DFT results

With DFT-r2SCAN, we obtain for Cl on the O site (site 2 of 3) in Li2NaAsO4 (Pmn21) (1 in 16) a total spin magnetic moment of the cell of 1 μB and a largest atomic spin magnetic moment of 0.165 μB.

With DFT-r2SCAN, we obtain for N on the O site (site 3 of 3) in V2BeO6 (C2) (2.78% N) a total spin magnetic moment of the cell of 1 μB and a largest atomic spin magnetic moment of 0.674 μB.

With optB88-vdW, we obtain for Cd on the Al site in johachidolite (AlCaB3O7) (1 in 4) a total spin magnetic moment of the cell of 1 μB and a largest atomic spin magnetic moment of 0.209 μB.

Calculations on Mn on the Ti site (site 1 of 2) in Ti2La2SiO9 (C2/m) (1 in 4) with DFT-PBEsol yield a total spin magnetic moment of the cell of 3 μB and a largest atomic spin magnetic moment of 2.450 μB.

With r2SCAN+rVV10, we obtain for As on the Se site (site 2 of 2) in W3Se2Te4 (P3m1) (1 in 8) (remark: doubtful: the moment doesn't fit the electron count, so bands are partly filled on this k-mesh) a total spin magnetic moment of the cell of 0.693 μB and a largest atomic spin magnetic moment of 0.077 μB.

With DFT-PBEsol, we obtain for I on the Se site in La2OSeF2 (R-3m) (1 in 6) a total spin magnetic moment of the cell of 1 μB and a largest atomic spin magnetic moment of 0.047 μB.

Calculations on Ba substituting for Hf in HfGeO4 (I41/a) (1 in 4) with DFT-PBEsol yield a total spin magnetic moment of the cell of 2 μB and a largest atomic spin magnetic moment of 0.197 μB.

With DFT-HSE06, we obtain for a neutral Mo self-interstitial in VMo2WTe8 (P-6m2) (36-atom cell) (remark: doubtful: the k-mesh, or the interpolation on it, may be too coarse) a total spin magnetic moment of the cell of 0.500 μB and a largest atomic spin magnetic moment of 0.086 μB.

Calculations on Mn substituting for Si (site 2 of 2) in 4H-SiC (P63mc) (1 in 16) with DFT (LDA) yield a total spin magnetic moment of the cell of 3 μB and a largest atomic spin magnetic moment of 2.352 μB.

With r2SCAN+D3(BJ)-ATM, we obtain for a neutral Sr monovacancy in Sr3Ga3Ge2TaO14 (P321) (46-atom cell) a total spin magnetic moment of the cell of 2 μB and a largest atomic spin magnetic moment of 0.439 μB.

Calculations on a neutral Ca-on-Lu antisite defect in Lu2CaO4 (Fd-3m) (28-atom cell) with r2SCAN+rVV10 yield a total spin magnetic moment of the cell of 1 μB and a largest atomic spin magnetic moment of 0.086 μB.

With TM, we obtain for a neutral Y monovacancy in TaYN2O (Pmc21) (40-atom cell) a total spin magnetic moment of the cell of 3 μB and a largest atomic spin magnetic moment of 0.452 μB.

Calculations on Br substituting for O in geikielite (MgTiO3) (R-3) (1 in 24) with DFT (LDA) yield a total spin magnetic moment of the cell of 1 μB and a largest atomic spin magnetic moment of 0.492 μB.

Calculations on Cl on the Se site in SnHgCu2S2Se2 (Fmm2) (12.5% Cl) with DFT-r2SCAN yield a total spin magnetic moment of the cell of 1 μB and a largest atomic spin magnetic moment of 0.164 μB.

Calculations on Ti on the vanadium site in ordered VCl1.5Br1.5 (P-62m) (16.7% Ti) with HSE06+D3(BJ) yield a total spin magnetic moment of the cell of 11 μB and a largest atomic spin magnetic moment of 2.073 μB.

Calculations on a neutral Al monovacancy (next to 4 P) in Al3B2P3As2 (R3m) (70-atom cell) with DFT-r2SCAN (remark: doubtful) yield a total spin magnetic moment of the cell of 0.500 μB and a largest atomic spin magnetic moment of 0.081 μB.

With rVV10, we obtain for a neutral O monovacancy (site 5 of 5) in AgSe2O5 (P-1) (32-atom cell) a total spin magnetic moment of the cell of 0.000 μB and a largest atomic spin magnetic moment of 0.111 μB.

Calculations on Bi substituting for Te (site 1 of 2) in Cd6SSe3Te2 (Pm) (1 in 8) with DFT-r2SCAN yield a total spin magnetic moment of the cell of 1 μB and a largest atomic spin magnetic moment of 0.230 μB.

With DFT-r2SCAN, we obtain for Ca on the K site in KTO (C2/c) (1 in 8) a total spin magnetic moment of the cell of 1 μB and a largest atomic spin magnetic moment of 0.209 μB.

Calculations on a neutral Mn-on-In antisite defect in TaInMn2O6 (R3) (40-atom cell) with DFT-PBEsol yield a total spin magnetic moment of the cell of 6 μB and a largest atomic spin magnetic moment of 4.137 μB.

Calculations on Sb on the W site in AlWO4 (C2/m) (1 in 6) with DFT (LDA) (remark: doubtful) yield a total spin magnetic moment of the cell of 0.014 μB and a largest atomic spin magnetic moment of 0.004 μB.

With DFT (LDA), we obtain for a neutral Rb monovacancy in vacancy-ordered double perovskite rubidium hexachlorozirconate (36-atom cell) (remark: doubtful) a total spin magnetic moment of the cell of 0.995 μB.

Calculations on a neutral O vacancy in K5CoSeO2 (P4/mmm) (36-atom cell) with DFT-PBEsol yield a total spin magnetic moment of the cell of 8 μB and a largest atomic spin magnetic moment of 1.656 μB.

With DFT-PBEsol, we obtain for Ga on the Co site in γ′-Co3Ti (1 in 24) (remark: doubtful) a total spin magnetic moment of the cell of 7.683 μB.